Computed values

In7GaP8 (space group F-43m) by G₀W₀@r2SCAN → calculated G₀W₀ quasiparticle band gap 1.46 eV